Computed values

According to ωB97M-V//ωB97X-D3(BJ), the gas-phase reaction MoH2Cp2 + Si(NH2)(OSiH3)3 → MoH(NHSi(OSiH3)3)Cp2 + H2 (second reactant: a molecular model of an amino group on oxide; surface modeled: silicon oxynitride) (remark: not checked against measurements) has a 298 K reaction enthalpy of 21.1 kJ mol⁻¹, a reaction Gibbs free energy (T = 100 °C, p = 1 bar) of 56.9 kJ mol⁻¹, a reaction Gibbs free energy (T = 200 °C, p = 1 bar) of 66.5 kJ mol⁻¹, a reaction Gibbs free energy (T = 300 °C, p = 1 bar) of 75.8 kJ mol⁻¹ and a reaction Gibbs free energy (T = 400 °C, p = 1 bar) of 84.9 kJ mol⁻¹.